Simulation summary

Calculations on a neutral P vacancy in AlP (Pa-3) (32-atom cell) with rSCAN yield a net μ_spin per cell of 1 μ_B and a maximum local spin moment of 0.061 μ_B.